Within PW91, a Mo₂GeSi₃(010) slab (space group Amm2, #38) (d_slab = 6.8 Å) is found to have a density of states within about 0.2 eV of the Fermi level of 0.605 states/eV per atom.
Within LDA, NaTiAsCl (space group R3m, #160) is found to have a density of states within about 0.2 eV of the Fermi level of 0.677 states/eV per atom and a mean Fermi velocity of 2.652 10⁵ m/s.
Cu2InAlO4 (space group Pnnm) was studied in PBE, where its lattice constant a equals 5.476 Å, its lattice constant b equals 11.49 Å, its lattice constant c equals 3.099 Å, its density equals 5.669 g/cm³, its mean distance to the nearest neighbour equals 1.910 Å and its mean distance from In to its 6 nearest neighbours equals 2.183 Å.
The neutral point defect V_Nb in TaNbCo₄ (space group F4̄3m, #216) (supercell size: 24 atoms) was studied in PBEsol, where its mean outward shift of the defect site's first shell of neighbours equals -0.046 Å and its largest shift of a host atom equals 0.284 Å.